DFT results

GGA-PBEsol predicts that BaSrZr2O6 in P4/mmm, #123 ([001] axis strained uniaxially by +0.8%) has an atomic volume of 14.4 Å³ per atom.